At the r²SCAN level, NaMg2Pt (space group Fm-3m) shows a net magnetic moment of 0.0 μB per atom.
At the HSE06 level, trigonal MnZn₂As₂ (space group P-3m1, #164) shows a computed least direct gap of 1.43 eV.
According to r²SCAN, rhombohedral Na₂RuTeO₆ (space group R3, #146) (remark: the magnetic order is undecided) has a net magnetic moment of 0.2 μB per atom.
According to r²SCAN, orthorhombic CaIr₂In (space group Pmma, #51) has a volume of 21 Å³ per atom.
At the r²SCAN level, cubic Ni₂NbSn (space group Fm-3m, #225) shows a shear modulus of 47 GPa and a Young's modulus of 129 GPa.
At the r²SCAN+rVV10 level, K2ReBr2Cl4 (space group I4/mmm) shows a volume of 27 Å³ per atom.
According to r²SCAN with independent particles and HSE06's gap, where absorption reaches 1 per μm, rhombohedral Ba₃GaSnH₅ (space group R3m, #160) (gap: HSE06, wavelength: 589, thickness: 500) (remark: by direct transitions alone, 0.45 eV above the indirect gap) has a photon energy at which absorption reaches 1 per μm of 1.47 eV.
According to r²SCAN, Ba2PuTaO6 (space group Fm-3m) has a volume of 16 Å³ per atom.
According to r²SCAN+U+rVV10, trigonal V₃SBr₇ (space group P3m1, #156) has a formation energy of -1.0 eV per atom.
At the PBE level, orthorhombic HfTa₂O₇ (space group Aem2, #39) shows a volume of 10 Å³ per atom.
At the r²SCAN+U level, VMoCl6 (space group R-3) shows a density of 3.35 g/cm³.
According to r²SCAN, trigonal K₅Ni₂Sn₅As₆ (space group P3m1, #156) has a volume of 27 Å³ per atom.